Calculated properties

Crystal; Symmetry; System; Method; Remark; Result
BeAg2GeTe3Se; P1; +1.5% biaxial strain in the (001) plane; r²SCAN; without LO-TO splitting; highest optical phonon frequency at Γ 455 1/cm
InAl2AsP2; P3m1; -; QSGW; -; calculated direct band gap 2.886 eV
Rh5Pb3; Cmmm; -; PBEsol+DMFT; -; "highest long-lived on-site d-electron moment in the paramagnetic (PM) phase 0.154 Bohr magnetons; largest instantaneous d-shell magnetic moment 1.205 Bohr magnetons; quasiparticle mass enhancement 1/Z 1.238"
LiRuBi2O6; R3; -; HSE06; "not the ground state; doubtful"; calculated electronic band gap 1.60 eV
Y6WO12; R-3; +2.4% strain along [0001], no Poisson relaxation; GGA-PBEsol; -; lowest Γ-point phonon frequency excluding acoustic modes (imaginary reported as negative) 107.1 1/cm
Cu2ZnSiO4; C2/m; -; vdW-DF; doubtful; hole effective mass (harmonic mean over directions) 2.352 mₑ
Al4NP2Bi; Pmm2; keeping the Ga4NP2Bi lattice; r²SCAN; -; calculated electronic band gap 0.00 eV
Cu2CdHfSe2Te2; Fmm2; ε_biax = +1% in the (001) plane; r²SCAN; doubtful; "orientationally averaged electronic relative permittivity ε_r,∞ 8.999; zero-frequency electronic refractive index (directional average) 3.000"